Calculated properties

## F-adsorbed Cu(111) (θ = 18.2 F/nm², initially adsorbate-free surface), removal of one surface atom as CuF(g), surface unit cell of 0.66 nm²
rev-vdW-DF2//r2SCAN+rVV10 results
remark: not checked against measurements; a rebuilt layer, which a real surface needn't reach; an upper bound
removal energy at the easiest site found, with any ligands taken from the surface: 2.85 eV

## Si(111) bearing one H per top Si atom, following adsorption of 6.9 H per nm², removal of one surface atom as SiH3(g), surface unit cell of 1.15 nm²
r2SCAN+rVV10 results
remark: not checked against measurements; a rebuilt layer, which a real surface needn't reach; an upper bound
removal energy at the easiest site found, with any ligands taken from the surface: 2.41 eV